Calculated properties

Q: What does RPBE give for F on Si's site in NiSi in Pnma (remark: not checked against measurements)?
A: The formation energy relative to that of F's most stable site (extreme Ni-rich limit, where a native defect costs no energy) is 0.00 eV, the formation energy relative to that of F's most stable site (extreme Si-rich limit, where a native defect costs no energy) is 1.87 eV and the formation energy relative to that of F's most stable site (chemical potentials midway between their two extremes) is 0.00 eV.